Simulation summary

* LaAg2Zn [R-3m]: EV93 electronic density of states near the Fermi level (within about 0.2 eV) 0.740 states/eV per atom, mean Fermi velocity ⟨vF⟩ 4.525 10⁵ m/s
* HfMoSi [P-62m], (10-10) surface, 6.1 Å film: HSEsol electronic density of states near the Fermi level (within about 0.2 eV) 0.595 states/eV per atom
* GaAuCa₂ [Amm2], (010)-oriented surface, 8.2 Å thick: DFT-HSE06 electronic density of states near the Fermi level (within about 0.2 eV) 0.672 states/eV per atom
* Zr₃Fe₂Si₄ [C2/m]: DFT-PBEsol electronic density of states near the Fermi level (within about 0.2 eV) 0.521 states/eV per atom, shear modulus (VRH average) 103.5 GPa, Hill Young's modulus EH 258.2 GPa, Poisson's ratio from the Hill-averaged bulk and shear moduli 0.248, longitudinal sound velocity vl (polycrystalline) 7.120 km/s, polycrystalline transverse sound velocity 4.120 km/s